Computed values

At the r2SCAN+rVV10 level, a shorted thin-film capacitor of wurtzite-structured AlN(0001) with Ti-terminated TiN(111) as top and bottom electrodes (6 cation planes thick, rock-salt TiN strained to fit the film, abrupt single-domain model, at the interface that the polarization points away from) (remark: not checked against measurements) shows an areal density of contacts between nitrogen in the film and titanium in the electrode of 12.0 per nm², a shortest N(film)–Ti(electrode) distance of 2.03 Å, an average N(film)–Ti(electrode) bond length of 2.03 Å, an areal density of contacts between aluminum in the film and titanium in the electrode of 36.0 per nm², a shortest Al(film)–Ti(electrode) distance of 3.17 Å and an average Al(film)–Ti(electrode) bond length of 3.17 Å.
According to r2SCAN+rVV10, a shorted thin-film capacitor of wurtzite-structured Al0.67Sc0.33N(0001) with Ti-terminated TiN(111) as top and bottom electrodes (8 cation planes thick, ordered alloy with zigzag chains of the rarer cation, at +1% biaxial strain, rock-salt TiN strained to fit the film, abrupt single-domain model, at the interface that the polarization points away from) (remark: not checked against measurements) has an areal density of contacts between nitrogen in the film and titanium in the electrode of 24.8 per nm², a shortest N(film)–Ti(electrode) distance of 2.22 Å, an average N(film)–Ti(electrode) bond length of 2.31 Å, an areal density of contacts between aluminum in the film and titanium in the electrode of 14.2 per nm², a shortest Al(film)–Ti(electrode) distance of 2.62 Å and an average Al(film)–Ti(electrode) bond length of 2.86 Å.